Calculated properties

TiTeSe2S2 (#2), +3.6% isotropic strain within the (100) plane | r2SCAN+D3(BJ) | volume 24.9 Å³/atom